At the r²SCAN+rVV10 level, the band of the up-and-down vibration of H bonded to three Ir (one mode per cell) at the reacting site after the step Ru(EtCp)2 → C14H17Ru* + H* (Ru(EtCp)2 dissociates at a C-H bond of an ethyl's CH3) on uncovered (111) face of iridium (1.0 nm² cell) (remark: not checked against measurements; the product may have lower forms) shows an IR band intensity per simulation cell (electric field along the surface normal) of 0.0 km/mol.

According to PBEsol, the band of the antisymmetric Hf-O stretch of OH bonded to Hf (the lower in wavenumber of 2 such; one mode per cell) at the reacting site before the step O-H* + O-Hf(OH)3* → (O)2Hf(OH)2* + H2O (earlier: HfCl4 binds at O-H and loses Cl as HCl, then H2O replaces the grafted group's Cl with OH, releasing HCl (three times)) on hydroxylated α-Al2O3(0001), with 15.3 bridging OH per nm² (1.4 nm² cell) (remark: not checked against measurements; less sure, as it couples to atoms that were held; rough, from few k-points) has an IR intensity per cell summed over both in-plane directions of 220 km/mol.

At the vdW-DF2 level, ethanol on bare ZrN(100) (coverage 0.73 per nm², intact) shows a minimum O-Zr distance between adsorbate O and surface Zr of 2.45 Å.

According to PBEsol on HSE06 geometries, Tc(Mg) in MgO (charge +3, spin 1, about D4h symmetry, nucleus: O with 6 Mg at 2.04 to 2.14 Å, 4.67 Å from the atom with the most spin, mean of 8 alike) has a ¹⁷O A_iso of -0.22 MHz, an anisotropic ¹⁷O hyperfine coupling constant b (A∥ = a + 2b) of -0.23 MHz, a quadrupolar coupling constant χ of oxygen-17 of -0.29 MHz and a Voronoi atomic spin population ρ of 0.002 electrons.

At the r²SCAN ΔSCF level, Ga(In)–Mo(In) in bixbyite In₂O₃ (No. 206) (charge +3, on the In site with 6 O at 2.13 to 2.23 Å, atom: Mo with 6 O at 1.81 to 2.17 Å, part of the defect) (remark: such values missed their lab check, which had only other elements) shows an initial-state component of the Mo 3d XPS chemical shift, referenced to molybdenum substituting for indium in the +3 charge state of -0.13 eV.

At the HSE06 level, Re(Zn) in ordered Mg₀.₂₅Zn₀.₇₅Se (No. 215) (an ordered alloy) shows a nearest-neighbour distance dNN of Re (neighbour: Se), charge 0 of 2.55 Å and a displacement of Re from the lattice site in charge state 0 of 0.06 Å.

At the HSE06 level, Pt on Ba's site in tetragonal BaTiO3 (P4mm) (remark: the perfect host is probably unstable at 0 K; not converged with the cell's size; spin-orbit coupling matters here, and is left out; less sure for a partly filled d or f shell; an unsure finite-size correction; the host's gap is unsure) shows a (5+/6+) level relative to the valence band maximum of 0.40 eV and a (5+/6+) level's depth below the conduction band minimum of 2.95 eV.

At the TASK on r²SCAN geometries level, heavily sulfur-doped BP (F-43m, 1.3×10²¹ dopant atoms/cm³ on 3.12% of the phosphorus sites) (periodic array of neutral dopants, at the undoped r2SCAN lattice, no spin-orbit coupling) (remark: the same calculation in HSE06 missed its lab check) shows a computed bandgap shift of the undoped host with the same number of added electrons and a uniform compensating background of -0.019 eV, a conductivity effective mass of the undoped host with an equal electron concentration in jellium of 0.386 m_e and an unscreened plasma energy ħω_p of the undoped host at the same electron density in jellium of 2.19 eV.

According to r²SCAN+rVV10, HF-adsorbed a-InGaZnO₄ (3.4 HF/nm², initially bare surface) (1.16 nm² cell) (remark: a rebuilt layer, which a real surface needn't reach; one patch of a glass that a learned potential made) has a broken back-bond count per simulation cell of 10.

According to DD-PBE0, interstitial O in amorphous In-Ga-Zn oxide (In:Ga:Zn = 1:1:2) (at a site where it rests at charge 0 as a peroxide ion, with O bonded to Ga at 1.93 Å, Zn at 2.04 Å, and O bonded to Ga at 1.89 Å, Zn at 1.97 Å) (remark: a learned potential made the glass; not checked against measurements, and a related check on crystals missed; a single hole may be bound too weakly; one site in one model; includes a lasting rearrangement of the glass) has a (-/0) level's depth below the conduction band minimum of 1.50 eV and a (-/0) level relative to the valence band maximum of 1.91 eV.

According to G0W0@ωB97X-D3(BJ)//ωB97X-D3(BJ), gaseous YCl2(OtBu) (name: (tert-butoxo)dichloroyttrium) (remark: not checked against measurements) has a BE of occupied level 13 (levels counted from the highest, degeneracies grouped) of 22.7 eV, a BE of occupied level 14 (levels counted from the highest, degeneracies grouped) of 23.5 eV, a BE of occupied level 15 (levels counted from the highest, degeneracies grouped) of 23.7 eV, a BE of occupied level 16 (levels counted from the highest, degeneracies grouped) of 24.8 eV, a BE of occupied level 17 (levels counted from the highest, degeneracies grouped) of 29.7 eV and a BE of occupied level 18 (levels counted from the highest, degeneracies grouped) of 33.4 eV.

At the rev-vdW-DF2 level, the reaction SiH3CH3* → SiH2CH3* + H* on Si-terminated C54-TiSi2(111) precovered with 8.8 Si per nm² (1.36 nm² cell) shows a d(Si–H) at the transition state for the bond being cleaved of 1.76 Å, a magnitude of the imaginary frequency at the transition state in the rigid-slab approximation of 222 1/cm, a Bader charge on the adsorbate in the transition state (net) of -0.15 e and a ΔE_ZPE‡ for the forward reaction of -0.05 eV.